Within DFT-PBE, FeB-type HfSi is found to have a formation energy per atom of -0.81 eV atom⁻¹. In experiments on it, the formation enthalpy is -142 kJ/mol (298 K).
Within DFT-r2SCAN, orthorhombic CsFeTiO4 (space group Pmma, no. 51) is found to have a crystal density of 3.33 g/cm³ and a cohesive energy (E_coh) of 5.48 eV atom⁻¹.
monoclinic V2SIBr (space group P2/m, no. 10) (transition: Néel) was studied in r²SCAN+rVV10 fit to orders, mean field, where its mean-field T_N from exchange constants fitted to magnetic orderings equals 1170 K.
tetragonal CeTc2P2 (space group I4/mmm, no. 139) was studied in DFT-PBE, where its formation energy per atom equals -0.93 eV atom⁻¹.